DFT results

Ta8Ag [I4/mmm] by PET-OMAD-S (machine-learned potential) → bulk modulus 182 GPa
Ca1 Ir3 Ti2 [P4/mmm, no. 123] by GGA-PBEsol → bulk modulus 156 GPa
Co1 Pt4 [I4/m, no. 87] by PET-OMat-S (machine-learned potential) → bulk modulus 217 GPa
Ag3 Br3 Cl2 [Cm, no. 8] by PET-OMat-S (machine-learned potential) → bulk modulus 11 GPa